* Be2 Ge1 N4 Si1(010) surface (Pc): r2SCAN meta-GGA ionization energy 5.7 eV
* C1 Mo1 N4 Ti4 (I4/mmm): DFT (PBEsol) bulk modulus 312 GPa
* Mo2 O7 Tm2 (P1): r2SCAN+U (remark: 4f moments left out) net moment 0.0 μB/atom
* Au3 Re1 Ta2 (P4/nmm): r2SCAN meta-GGA density 18.66 g/cm³, cohesive energy 5.75 eV/atom, states at Fermi level 0.439 per eV per atom
* Hg1 Te2 Zn1 (I-42d): HSE06+D3 energy of formation -0.4 eV/atom
* Ga1 H1 Ni3 (Pm-3m): r2SCAN meta-GGA shear modulus 93 GPa, Young's modulus 242 GPa
* K2SnSi3O9·H2O (P21/c): r2SCAN meta-GGA net moment 0.0 μB/atom
* KCu2Se2 (I4/mmm), spin-orbit: if heavy: r2SCAN meta-GGA phonon-limited resistivity at 300 K along the best direction in r2SCAN, with any correction for spin-orbit coupling 33.19 μΩ cm, ratio of the highest to the lowest resistivity by direction in r2SCAN, with any correction for spin-orbit coupling 7.14, phonon-limited resistivity at 77 K by Ziman's formula 9.14 μΩ cm, rise of the phonon-limited resistivity with temperature at 300 K in r2SCAN, with any correction for spin-orbit coupling 0.348 % per K, Drude lifetime of the electrons at 300 K in r2SCAN, with any correction for spin-orbit coupling 15.0 fs, plasma energy in r2SCAN, with any correction for spin-orbit coupling 2.65 eV